Calculated properties

We ran DFT (r2SCAN) on a neutral gadolinium vacancy defect in monoclinic Gd3ONSe2 (C2/m) (Gd-rich chemical potentials, position 4i, (x, y, z) = (0.04, 0, 0.26)) and found that its defect formation energy is 9.10 eV.
We ran r²SCAN+rVV10 on a neutral As vacancy in Sb2AsS2 (C2/m) (As-rich) and found that its defect formation energy is 1.68 eV.